Calculated properties

protonation of adsorbed acac by CH3OH* to form Hacac* and CH3O* on Rh(111), Hacac: acetylacetone (enol), acac: acetylacetonate; harmonic transition-state theory on r2SCAN+rVV10//rev-vdW-DF2 (remark: the same calculation in rev-vdW-DF2 missed its lab check on barriers; the slab's lower magnetic state isn't used); log10 of the reverse rate constant in s⁻¹ at 300 °C, per site at unit coverages: 10.1
α-cristobalite SiO2(101) surface with 4.9 single silanol groups per nm², surface O atom (bonded to H and Si, and to Hf of the adsorbate; level with the adsorbate-free surface's top heavy atom) beside the adsorbed product of the step Hf-O-H* + LaCp3 → Hf-O-La(C5H5)2* + CpH (earlier: HfCl4 binds at O-H and loses Cl as HCl, then H2O replaces the grafted group's Cl with OH, releasing HCl (three times)), surface coverage 0.61 nm⁻²; r2SCAN on r2SCAN+rVV10 geometries (remark: the product may have lower forms); ground-state Bader charge of O: -1.47 e; net Bader charge of the core-ionized oxygen atom, core-hole charge included: -0.91 e
Al(CH3)2* + CoCl2* -> Al(CH3)2Cl* + CoCl* on Al/Co-terminated CoAl (110); RPBE//rev-vdW-DF2 (remark: the saddle has no imaginary mode on a rigid slab; close to its periodic image, so may depend on the cell's size; a lower path, on which other bonds change too, may exist; the barrier may be too low, as DFT didn't follow the whole path); activation energy Ea (reference: reactants adsorbed separately): 0.42 eV
tetragonal (P42/nmc) ZrO2 with Lu on 3.12% of the cation sites and Ta on 3.12% of the cation sites, stress-free, one quasi-random Zr30LuTaO64 cell; DFT-PBEsol (remark: not checked against measurements); one third of the trace of the optical dielectric tensor: 5.57
reaction SiH3OCH(CH2N(CH3)2)(CH3)* → dmap* + SiH3* on Ni/Si-terminated NiSi(010) (axes b < a < c), dmap: 1-dimethylamino-2-propoxide; harmonic transition-state theory on r2SCAN+rVV10//rev-vdW-DF2 (remark: the same calculation in rev-vdW-DF2 missed its lab check on barriers; a pose with a barely broken bond is lower; the saddle has no imaginary mode on a rigid slab; the barrier may be too low, as DFT didn't follow the whole path; it probably has a faster way to split); log10 of the reverse rate constant in s⁻¹ at 300 °C, per site at unit coverages: 4.0
the gas-phase dissociation PFCl → PCl + F; ωB97M-V//ωB97X-D3(BJ) (remark: not checked against measurements); BDE at 0 K: 4.93 eV
amorphous Al2O3 with 7.2 OH per nm², tetrakis(dimethylamido)molybdenum adsorbed on a full inhibitor layer of bis(dimethylamino)dimethylsilane (bound by SiMe2(NMe2)2 + H* → SiC4H12N* + C2H7N; 1.8 per nm²), 1.11 nm² cell; rev-vdW-DF2//r2SCAN+rVV10 (remark: not checked against measurements; one patch of a glass that a learned potential made; the slab has a lower form); E_ads of the molecule (negative = bound): -0.56 eV
homogeneous gas-phase protolytic reaction between MoCl5 and HI producing MoCl4I and HCl; ωB97X-D3(BJ); length of the reacting Mo–Cl bond in the first reactant: 2.28 Å; Mayer bond order of the reacting Mo-Cl bond in the first reactant: 1.13; net charge on the Mo atom in reactant 1 by Hirshfeld partitioning: 0.65 e; separation between the H and I atoms of the second reactant's reacting bond: 1.61 Å; Mayer bond order of the reacting H-I bond in the second reactant: 0.99
two-layer stack of PtS2 over GaS in parallel orientation with interlayer slip from AbbA BcA to AbbA CaB, stacking written from the bottom layer up, anion sites capitalized, lattice mismatch fully accommodated by strain; DFT (LDA) (remark: not checked against measurements); peak interlayer shear stress (out of AbbA BcA stacking): 517 MPa
Ti2AlC [P6_3/mmc], H(i) migration, at the top of the highest barrier on the 3D diffusion pathway, 1 C neighboring H; DFT-r2SCAN; q_Bader(H): -0.25 e; H Bader volume: 2.7 Å³
freestanding (101)-oriented Hf0.5Zr0.5O2 thin film 8 cation layers thick, cut from the ferroelectric orthorhombic Pca2_1 phase, polar axis: c, ordering: alternate Hf and Zr planes, adsorbate loading per face: 4 H2O per 37 Å²; LDA on r2SCAN+rVV10 geometries (remark: not checked against measurements); energy of the parent bulk crystal relative to the bulk monoclinic (P21/c) phase: 43.3 meV per cation
low-density a-InGaZnO4 (ρ = 4.75 g/cm³), In atom (bonded to 6 O; to 4 O without the defect; 2.63 Å from the defect) at interstitial H (charge +1; as a hydroxyl; nearest metals Zn at 2.6 Å, In at 2.6 Å, In at 2.7 Å, Ga at 3.3 Å and Ga at 3.6 Å); HSE06 on r2SCAN geometries (remark: such values missed their lab check, which had only other elements; a learned potential made the glass; includes a lasting rearrangement of the glass); indium-115 quadrupolar coupling C_Q: -171 MHz
CH3CHC(a) → CH2CHC(a) + H(a) on the Ir(211) facet; r2SCAN+rVV10//rev-vdW-DF2 (remark: not checked against measurements); surface reaction energy ΔE, each adsorbate in its own cell: -0.70 eV
m-ZrO2 (-111) slab in vacuum (P21/c, 5 cation layers), oxygen replaced with nitrogen on both faces, 1 × (3 out, 2 in) per face per 44 Å² cell; r2SCAN+rVV10 (remark: not checked against measurements); cation interlayer distance d_1,2, counted from the surface and averaged over the two sides of the slab: 3.094 Å; cation interlayer distance d_2,3, counted from the surface and averaged over the two sides of the slab: 3.180 Å
cubic SiC (3C, F-43m) doped with 4.5×10²⁰ cm⁻³ N (0.926% of the Si sites), regular array of uncharged dopant atoms, r2SCAN-optimized cell of the undoped host, site point group 3m, spin-orbit effects omitted; DFT-r2SCAN (remark: not checked against measurements; other states lie between the host-like edges); calculated doping-induced band gap change between the host-like band edges: 0.037 eV
iPrOH adsorbed on TiN(111), with a full layer of O in the places of the next N, and H on one O in three, adsorbed as the whole molecule, 1.08 per square nanometre; r2SCAN+rVV10 (remark: an idealized termination); shortest O-H···O hydrogen bond length, from surface H to acceptor O: 1.63 Å; largest O-H bond length change upon adsorption: 0.015 Å; largest C-O bond length change upon adsorption: 0.011 Å
CH adsorbed on Ru/Si-terminated CsCl-type RuSi(110), supercell area of 0.97 nm²; RPBE//rev-vdW-DF2 (remark: not checked against measurements); average formation energy per adsorbed species at 12.3 per square nanometre, relative to CH4 and H2 in the gas phase: 2.24 eV
Al_Si in ZrSi2(021) (Si-terminated, top-plane site), axes c < a < b; r2SCAN+rVV10 on rescaled rev-vdW-DF2 geometries (remark: the same calculation in rev-vdW-DF2 missed its lab check on pure metals); formation energy of substitutional Al on the Si site (referenced to the elemental solids): 0.58 eV; energy of segregation from the corresponding site 5.6 Å deep to this site (negative if favorable): 0.03 eV
(010)-oriented β-Ga2O3 with a hydroxylated surface (5.8 terminal and 5.8 bridging OH/nm² before exchange) on which bromine has displaced 0.7 OH/nm², reaction OH(surface) + 1/2 Br2(g) → Br(surface) + 1/2 O2(g) + 1/2 H2(g), 1.37 nm² supercell; RPBE//r2SCAN+rVV10 (remark: not checked against measurements); average ΔE of reaction over the coverage range from zero to the present coverage: 1.27 eV
O interstitial at an asymmetric CSL boundary in bcc Mo, Σ = 17, θ = 61.9°, boundary planes (1 -5 5)/(-7 -1 1), 60 sites prescreened with a machine-learned potential, this one at rank 45 from the most stable, 0.71 solute atoms per square nanometre; DFT-r2SCAN; d_min(O-Mo): 1.96 Å; q_Bader(O solute): -1.29 e; Voronoi volume of the O solute: 9.7 Å³
Ag self-diffusion along the Σ17 (410)[001] symmetric tilt grain boundary in fcc Ag; DFT-PBEsol (remark: the same calculation in r2SCAN missed its lab check; may depend on the cell's width); self-interstitial migration barrier along [1-40] (Ag): 0.95 eV
gas-phase dissociative ionization e⁻ + GeMe(NH2)2 → Ge(NH2)2⁺ + CH3 + 2 e⁻; PBE0-D3(BJ)//ωB97X-D3(BJ) (remark: not checked against measurements); 0 K thermochemical limit for the reaction: 9.64 eV
wz-GaN with a cation-site Sc concentration of 20.8%, zero external stress, random alloy modelled by one Ga38Sc10N48 SQS; r2SCAN+rVV10; a: 3.250 Å; lattice constant c: 5.198 Å
substitutional Al at the Mo site 5.0 Å below the Si-terminated (112) surface of tetragonal MoSi2; BEEF-vdW on rescaled rev-vdW-DF2 geometries (remark: the same calculation in rev-vdW-DF2 missed its lab check on pure metals); formation energy of substitutional Al on the Mo site (referenced to the elemental solids): 2.86 eV